Calculated properties

HSE06@PBE predicts that stannic sulfide (Fd$\bar{3}$m) has a computed band gap of 2.02 eV. In the lab, SnS2 (berndtite, P-3m1) shows a band gap of 2.1 eV.
HSE06@PBE gives a (11$\bar{2}$0)-oriented surface of YTeCl (P6$_{3}$mc) (8.5 Å thick layer) a computed band gap of 2.78 eV.
LDA gives a two-dimensional (2D) nanosheet of MoSeTe (R3m) (2-layer) a computed band gap of 0.72 eV.
HSE06@PBE predicts that MgHgZnTe$_{3}$ (Imm2) has a computed band gap of 1.51 eV.